At the r2SCAN+rVV10 level, the reaction In-O-H* + ZnEt2 → In-O-ZnEt* + C2H6 (next cycle's ligand exchange; following O-H* + InMe3 → O-InMe2* + CH4 and then O-InMe2* + H2O → O-InMe(OH)* + CH4 and then O-InMe(OH)* + H2O → O-In(OH)2* + CH4; the grafted In is bonded to one O and one OH of the surface) on α-cristobalite SiO2(101) with a single-silanol surface concentration of 4.9 × 10¹⁴ cm⁻² (simulation box cross-sectional area: 1.63 nm2) (remark: other bonds change too; the starting surface has a lower form) shows a vibrational zero-point energy of the separated products relative to the separated reactants of 0.08 eV. According to r²SCAN, a nearest-neighbor F_{O}–Ca_{Hf} pair in monoclinic hafnium(IV) oxide (charge -1, on the O site with 3 Hf at 2.04 to 2.14 Å, atom: F with 2 Hf at 2.09 to 2.21 Å, 1 Ca at 2.24 Å and 2 O at 2.47 to 2.62 Å, part of the defect) has a F Bader charge q (ground state) of -0.79 e.